First-principles data

C$_2$H$_2$(ads) on Ni(111) by detailed balance with unit sticking on RPBE//rev-vdW-DF2 (remark: the same calculation in rev-vdW-DF2 missed its lab check on binding energies) → log10 of the desorption rate constant in s⁻¹ (200 °C) -3.9, log10 of the desorption rate constant in s⁻¹ (300 °C) -0.3, log10 of the desorption rate constant in s⁻¹ (400 °C) 2.2
SiH$_3$Br(ads) on Mo(111) by detailed balance with unit sticking on RPBE//rev-vdW-DF2 (remark: the same calculation in rev-vdW-DF2 missed its lab check on binding energies) → log10 of the desorption rate constant in s⁻¹ (200 °C) 2.4, log10 of the desorption rate constant in s⁻¹ (300 °C) 4.8, log10 of the desorption rate constant in s⁻¹ (400 °C) 6.4
atomic I adsorbed on Mo/Si-terminated tetragonal MoSi2(110) by detailed balance with unit sticking on r²SCAN+rVV10//rev-vdW-DF2 (remark: the same calculation in rev-vdW-DF2 missed its lab check on binding energies) → log10 of the desorption rate constant in s⁻¹ (200 °C) -16.5, log10 of the desorption rate constant in s⁻¹ (300 °C) -11.2, log10 of the desorption rate constant in s⁻¹ (400 °C) -7.5
SiF3I adsorbed on Si-terminated IrSi(011) (axes b < a < c) by detailed balance with unit sticking on optB88-vdW//rev-vdW-DF2 (remark: the same calculation in rev-vdW-DF2 missed its lab check on binding energies) → log10 of the desorption rate constant in s⁻¹ (200 °C) 11.4, log10 of the desorption rate constant in s⁻¹ (300 °C) 12.1, log10 of the desorption rate constant in s⁻¹ (400 °C) 12.6
Rh(C2H4)2Cp adsorbed on Al/Rh-terminated RhAl(110) by detailed balance with unit sticking on rev-vdW-DF2 (remark: this method missed its lab check on binding energies) → log10 of the desorption rate constant in s⁻¹ (200 °C) 9.6, log10 of the desorption rate constant in s⁻¹ (300 °C) 10.8, log10 of the desorption rate constant in s⁻¹ (400 °C) 11.7
NH$_3$(ads) on Co(0001) by detailed balance with unit sticking on optB88-vdW//rev-vdW-DF2 (remark: the same calculation in rev-vdW-DF2 missed its lab check on binding energies) → log10 of the desorption rate constant in s⁻¹ (200 °C) 6.8, log10 of the desorption rate constant in s⁻¹ (300 °C) 8.2, log10 of the desorption rate constant in s⁻¹ (400 °C) 9.2
SiH3OCH(CH2N(CH3)2)(CH3) adsorbed on Ni/Si-terminated NiSi(010) (axes b < a < c) by detailed balance with unit sticking on optB88-vdW//rev-vdW-DF2 (remark: the same calculation in rev-vdW-DF2 missed its lab check on binding energies) → log10 of the desorption rate constant in s⁻¹ (200 °C) 3.7, log10 of the desorption rate constant in s⁻¹ (300 °C) 6.5, log10 of the desorption rate constant in s⁻¹ (400 °C) 8.4
H$_2$ adsorbed on θ-CuAl$_2$(001) with Al termination by detailed balance with unit sticking on optB88-vdW//rev-vdW-DF2 (remark: the same calculation in rev-vdW-DF2 missed its lab check on binding energies) → log10 of the desorption rate constant in s⁻¹ (200 °C) 11.2, log10 of the desorption rate constant in s⁻¹ (300 °C) 11.2, log10 of the desorption rate constant in s⁻¹ (400 °C) 11.1
CH$_2$CHOH(ads) on Ir(111) by detailed balance with unit sticking on r²SCAN+rVV10//rev-vdW-DF2 (remark: the same calculation in rev-vdW-DF2 missed its lab check on binding energies) → log10 of the desorption rate constant in s⁻¹ (200 °C) -0.6, log10 of the desorption rate constant in s⁻¹ (300 °C) 2.7, log10 of the desorption rate constant in s⁻¹ (400 °C) 5.0
AlH$_3$ adsorbed on the Al-terminated RuAl(100) surface by detailed balance with unit sticking on rev-vdW-DF2 (remark: this method missed its lab check on binding energies) → log10 of the desorption rate constant in s⁻¹ (200 °C) -7.9, log10 of the desorption rate constant in s⁻¹ (300 °C) -3.6, log10 of the desorption rate constant in s⁻¹ (400 °C) -0.6
Hdmap adsorbed on Ni-terminated δ-Ni2Si(100) (axes b < a < c), Hdmap: 1-dimethylamino-2-propanol by detailed balance with unit sticking on rev-vdW-DF2 (remark: this method missed its lab check on binding energies) → log10 of the desorption rate constant in s⁻¹ (200 °C) 0.7, log10 of the desorption rate constant in s⁻¹ (300 °C) 3.8, log10 of the desorption rate constant in s⁻¹ (400 °C) 6.0
Br* on Si-terminated NbSi$_2$(10-12) (* = surface-bound atom) by detailed balance with unit sticking on RPBE//rev-vdW-DF2 (remark: the same calculation in rev-vdW-DF2 missed its lab check on binding energies) → log10 of the desorption rate constant in s⁻¹ (200 °C) -14.5, log10 of the desorption rate constant in s⁻¹ (300 °C) -9.5, log10 of the desorption rate constant in s⁻¹ (400 °C) -6.0